First-principles data

At the r2SCAN+rVV10 level, the polar Pca2₁ phase of ZrO<sub>2</sub> with 3.12 cat.% Zn and compensating vacancies on 1.56% of O sites (0% biaxial strain relative to the polar phase's (001) plane, lowest-energy orientation for this phase, one Zr<sub>31</sub>ZnO<sub>63</sub> SQS cell) shows an ECN of Zn of 5.0, an average bond distance of Zn to its bonded neighbors of 2.084 Å, an ECN of Zr of 6.7, an average bond distance of Zr to its bonded neighbors of 2.142 Å, an ECN of O of 3.4 and an average bond distance of O to its bonded neighbors of 2.140 Å.